Computed values

When a (101̄0) slab of KBiTe₂ (#166) (thickness t = 7.8 Å) is calculated with HISS (remark: doubtful: it includes the strain energy of another functional's geometry), the surface energy is 0.34 J/m². When Cl_Se (site 2 of 3) in Y₆AsSe₅ (#12) (1 of 15 replaced) is calculated with DFT (LDA) (remark: doubtful: it includes the strain energy of another functional's geometry), the substitution energy is 0.87 eV. When neutral V_Hf (6-fold site) in Hf₂Pd (#227) (24-atom simulation cell) is calculated with optB86b-vdW, the density of states within about 0.4 eV of the Fermi level is 1.173 states/eV per atom. We ran DFT (PBEsol) on Ca substituting for Pt in L12 PtNi3 (Pm-3m) (1 in 8) and found that its substitution energy is 1.37 eV. When TaW₇As₈ (#8) is calculated with DFT (PBEsol), the formation energy is -0.07 eV per atom. We ran rVV10 on Hf₂Ni₂BiSb (#12) and found that its volume is 22.2 Å³ per atom. When a neutral H interstitial in CuIrGeS4 (Imma) (28-atom cell) is calculated with hybrid DFT (HSE06), the computed widest gap near the Fermi level is 0.926 eV and the computed gap between filled and empty levels is 0.000 eV. We ran DFT (LDA) on a (100) slab of BaAl₂Te₄ (#125) (thickness t = 12.7 Å) (remark: doubtful: it includes the strain energy of another functional's geometry) and found that its surface energy is 0.30 J/m². We ran hybrid DFT (HSE06) on Nb₃V₃CoRh (#146) and found that its formation energy is -0.14 eV per atom. When HfTiCu (#129) is calculated with PET-MAD-S 1.6 (machine-learned potential), the shear modulus (Hill average) is 57.20 GPa, the Young's modulus (Hill average) is 146.9 GPa, the elastic constant C11 is 176.3 GPa, the elastic constant C12 is 70.45 GPa, the elastic constant C13 is 91.57 GPa and the elastic constant C33 is 160.4 GPa. We ran optPBE-vdW on a (101̄0) slab of MgYPd₄Sn₂ (#166) (thickness t = 4.0 Å) and found that its work function is 3.73 eV. We ran revTPSS on CaMgLaPt2 (F222) and found that its computed band gap is 0.00 eV. When the (11-20) surface of MgRh4Zn3 (R-3m) (4.2 Å film) is calculated with DFT (r2SCAN) (remark: doubtful), the density of states within about 0.2 eV of the Fermi level is 1.273 states/eV per atom. We ran HISS on a sheet of ordered Zr₀.₆Ti₀.₄S₂ (#12) (1L) (remark: doubtful) and found that its electron effective mass is 0.63 electron masses. When S_Se in Cu₂PSe₄ (#121) (1 of 20 replaced) is calculated with DFT (r2SCAN), the substitution energy is -0.28 eV. We ran DFT (PBEsol) on a (001) slab of Fe₆CoPd₅ (#71) (thickness t = 11.2 Å) and found that its density of states within about 0.2 eV of the Fermi level is 0.799 states/eV per atom, its spin polarisation near the Fermi level is -61.03 % and its largest spin moment on one atom is 3.052 μB.